When a (100)-oriented surface of CsRbPdSe₂ (space group Imm2) (slab thickness = 11.5 Å) is calculated with r²SCAN, the EA is 2.40 eV.
We ran r²SCAN on a (010)-oriented surface of Na₂Li₂NpO₅ (space group Cm) (slab thickness = 9.0 Å) and found that its EA is 2.37 eV.